polar orthorhombic (Pca21) Hf0.5Zr0.5O2 with Y on 6.25% of the cation sites and Cl on 3.12% of the anion sites, stress-free, one quasi-random Hf15Zr15Y2O62Cl2 cell by DFT-LDA (remark: not checked against measurements) -> Hill bulk modulus 213 GPa, Hill shear modulus 106 GPa
Pca2₁ ZrO2 with 3.12% Sc on cation sites and 1.56% H on anion sites, zero external stress, random alloy modelled by one Zr31ScO63H SQS by DFT-LDA (remark: not checked against measurements) -> Hill bulk modulus 223 GPa, Hill shear modulus 108 GPa
Sc/Mo co-substituted Pca2₁ HfO2 (Sc on 6.25% of cation sites, Mo on 3.12% of cation sites), zero external stress, random alloy modelled by one Hf29Sc2MoO64 SQS by r2SCAN meta-GGA (remark: not checked against measurements) -> Hill bulk modulus 204 GPa, Hill shear modulus 112 GPa
monoclinic (P21/c) ZrO2 with Ge on 6.25% of the cation sites and Ti on 6.25% of the cation sites, stress-free, one quasi-random Zr28Ge2Ti2O64 cell by r2SCAN+rVV10 (remark: not checked against measurements) -> Hill bulk modulus 195 GPa, Hill shear modulus 81 GPa
Sc/V co-substituted Pca2₁ HfO2 (Sc on 9.38% of cation sites, V on 9.38% of cation sites), zero external stress, random alloy modelled by one Hf26Sc3V3O64 SQS by HSE06 hybrid DFT (remark: not checked against measurements; uncertain, as one strain is very soft) -> Hill bulk modulus 176 GPa, Hill shear modulus 78 GPa
polar Pca2₁ Hf0.5Zr0.5O2 containing Tb on 18.8% of cation sites together with compensating O-site vacancies on 4.69% of O sites, zero external stress, random alloy modelled by one Hf13Zr13Tb6O61 SQS by r2SCAN+rVV10 (remark: not checked against measurements; the polar phase is strongly distorted; a more distorted form of the stress-free polar phase is lower) -> Hill bulk modulus 196 GPa, Hill shear modulus 80 GPa
polar orthorhombic (Pca21) Hf0.5Zr0.5O2 with Se on 6.25% of the anion sites, stress-free, one quasi-random Hf16Zr16O60Se4 cell by r2SCAN meta-GGA (remark: not checked against measurements) -> Hill bulk modulus 184 GPa, Hill shear modulus 76 GPa
monoclinic (P21/c) Hf0.5Zr0.5O2 with Ba on 3.12% of the cation sites and Ta on 6.25% of the cation sites, stress-free, one quasi-random Zr15Hf14Ta2BaO64 cell by r2SCAN+rVV10 (remark: not checked against measurements) -> Hill bulk modulus 170 GPa, Hill shear modulus 94 GPa
Y/P co-substituted Pca2₁ Hf0.5Zr0.5O2 (Y on 6.25% of cation sites, P on 6.25% of cation sites), zero external stress, random alloy modelled by one Hf14Zr14Y2P2O64 SQS by HSE06 hybrid DFT (remark: not checked against measurements) -> Hill bulk modulus 157 GPa, Hill shear modulus 80 GPa
Y/W co-substituted Pca2₁ ZrO2 (Y on 6.25% of cation sites, W on 3.12% of cation sites), zero external stress, random alloy modelled by one Zr29Y2WO64 SQS by GGA-PBEsol (remark: not checked against measurements) -> Hill bulk modulus 198 GPa, Hill shear modulus 99 GPa
Pca2₁ ZrO2 with 3.12% Y on cation sites and 1.56% H on anion sites, zero external stress, random alloy modelled by one Zr31YO63H SQS by r2SCAN meta-GGA (remark: not checked against measurements) -> Hill bulk modulus 203 GPa, Hill shear modulus 104 GPa
Ge/Ce co-substituted Pca2₁ Hf0.5Zr0.5O2 (Ge on 6.25% of cation sites, Ce on 6.25% of cation sites), zero external stress, random alloy modelled by one Hf14Zr14Ge2Ce2O64 SQS by r2SCAN meta-GGA (remark: not checked against measurements; uncertain, as one strain is very soft) -> Hill bulk modulus 181 GPa, Hill shear modulus 83 GPa